Heusler Ni2MnSb by GGA-PBE => calculated energy gap 0.0 eV
Ti2PtPdSi4 in Pm, #6, at 7.5 GPa by revTPSS => calculated energy gap 0.0 eV